[r2SCAN with hybrid band edges] a-Hf₀.₉Si₀.₁O₂ on Si(001) (remark: a learned potential made the glass; this method failed its lab check): valence band offset (barrier for holes from the semiconductor into the insulator) = 3.48 eV, internal photoemission threshold = 2.81 eV
[r2SCAN] AlGaN₂(0001) contacted by AuSn: interface energy = 1.17 J/m^2
[r2SCAN+rVV10] Os(0001) coating on ZrSiO₄(100) (remark: this method failed a lab check: a work of adhesion's change between two substrates): ideal work of separation (W_sep) = 1.26 J/m^2, metal–substrate work of adhesion W_a (not exceeding 2σ_metal) = 1.26 J/m^2, θ_c = 131 °
[r2SCAN+rVV10 with HSE06 band edges] monolayer HfS2 on Ag(100) (remark: this method failed a lab check: a barrier's change between two contacts, against spectra): electron barrier height = 0.252 eV, hole barrier height = 1.801 eV
[r2SCAN+rVV10 with HSE06 band edges] Fm-3m YB₁₂(100) on Fm-3m KF(100) (remark: this method failed a lab check: a barrier's change between two metals on one substrate): electron barrier height = 1.84 eV, hole barrier height = 6.56 eV
[r2SCAN+rVV10 with HSE06 band edges] P-3m1 Ge₂Sb₂Te₅(0001)/F-43m AlSb(111)B: hole barrier from the film into the substrate = -0.25 eV, electron barrier from the substrate into the film = -1.47 eV
[r2SCAN+rVV10] R32 Ni₃S₂(21-31)/P4/nmm InBi(102) interface: separation work = 0.65 J/m^2, shortest film–substrate distance = 2.55 angstrom, work function of the film minus that of the substrate = 1.10 eV
[dielectric-dependent PBE0] a-La₀.₉Hf₀.₁O₁.₅₅ on SiGe (remark: a learned potential made the glass; this method failed its lab check): calculated insulator bandgap E_g = 5.158 eV